DFT results

YFePt6 in P4/mmm, no. 123 / r2SCAN + spin-orbit coupling / local orbital moment on Fe for spin quantisation along the c axis 0.071 μB / local orbital moment on Fe for spin quantisation along the a axis 0.057 μB
TiMn2B2 in I4/mmm, no. 139 / r2SCAN + spin-orbit coupling / local orbital moment on Mn for spin quantisation along the c axis 0.014 μB / local orbital moment on Mn for spin quantisation along the a axis 0.014 μB
CsRb2PtO4 in Immm, no. 71 / r2SCAN + spin-orbit coupling / local orbital moment on Pt for spin quantisation along the a axis -0.004 μB / local orbital moment on O for spin quantisation along the a axis 0.029 μB
MnAt2 in P-3m1, no. 164 / r2SCAN + spin-orbit coupling / orbital moment of Mn with magnetisation in the [0.50 1 −0.06] direction 0.072 μB / orbital moment of At with magnetisation in the [0.50 1 −0.06] direction 0.003 μB / local orbital moment on Mn for spin quantisation along the a axis 0.070 μB / local orbital moment on At for spin quantisation along the a axis 0.005 μB
Eu(SH)Br in P6_3mc, no. 186 / r2SCAN + spin-orbit coupling / local orbital moment on Eu for spin quantisation along the c axis -0.012 μB / local orbital moment on Eu for spin quantisation along the a axis -0.012 μB
C8H10FeO4 in P-1, no. 2 / r2SCAN + spin-orbit coupling / orbital moment of Fe with magnetisation in the [−0.35 1 −0.64] direction 0.039 μB / orbital moment of Fe with magnetisation in the [1 −0.01 −0.07] direction 0.036 μB
Ti6MnP2 in P-62m, no. 189 / r2SCAN + spin-orbit coupling / local orbital moment on Mn for spin quantisation along the c axis 0.005 μB / local orbital moment on Mn for spin quantisation along the a axis 0.002 μB
Mo4Mn in I4/m / r2SCAN + spin-orbit coupling / local orbital moment on Mn for spin quantisation along the c axis 0.022 μB / local orbital moment on Mn for spin quantisation along the a axis 0.024 μB
V4WMn in P2/m, no. 10 / r2SCAN + spin-orbit coupling / orbital moment of Mn with magnetisation in the [−0.06 0 1] direction 0.002 μB / local orbital moment on Mn for spin quantisation along the a axis 0.009 μB
Sr2FeRuO6 in Fm-3m, no. 225 / r2SCAN + spin-orbit coupling / orbital magnetic moment of iron with spins along [1 1 −1] 0.018 μB / orbital magnetic moment of ruthenium with spins along [1 1 −1] -0.013 μB / orbital magnetic moment of iron with spins along [1 −1 0] 0.018 μB / orbital magnetic moment of ruthenium with spins along [1 −1 0] -0.015 μB
AgAuCr2Se4 in P-6m2 / r2SCAN + spin-orbit coupling / local orbital moment on Cr for spin quantisation along the c axis 0.014 μB / local orbital moment on Cr for spin quantisation along the a axis -0.010 μB
Cr2CoPd9 in P4/mmm, no. 123 / r2SCAN + spin-orbit coupling / local orbital moment on Cr for spin quantisation along the c axis 0.017 μB / local orbital moment on Co for spin quantisation along the c axis 0.099 μB / local orbital moment on Cr for spin quantisation along the a axis 0.018 μB / local orbital moment on Co for spin quantisation along the a axis 0.098 μB
LaYCoCu in Amm2, no. 38 / r2SCAN + spin-orbit coupling / local orbital moment on La for spin quantisation along the c axis -0.020 μB / local orbital moment on Y for spin quantisation along the c axis 0.003 μB / Y orbital magnetic moment (spin quantization axis along b) -0.006 μB
LuMn2 in Cmcm / r2SCAN + spin-orbit coupling / local orbital moment on Lu for spin quantisation along the c axis -0.008 μB
Zr6CrBi2 in P-62m, no. 189 / r2SCAN + spin-orbit coupling / local orbital moment on Cr for spin quantisation along the c axis -0.023 μB
Y6FeAl2 in P-62m, no. 189 / r2SCAN + spin-orbit coupling / local orbital moment on Fe for spin quantisation along the c axis 0.042 μB / local orbital moment on Fe for spin quantisation along the a axis 0.054 μB